Simulation summary

Task: estimate the r2SCAN result for Ba(O2)2 (P21/c).
Answer: me* at 35° from c 4.6 m₀, electron effective mass along the b axis 8.4 m₀ and electron effective mass at 35° from the normal to the bc plane 14 m₀

Q: What does r2SCAN give for ScTi6Sn4 (R-3m)?
A: The scandium site moment is -0.08 μB and the titanium site moment is 0.85 μB.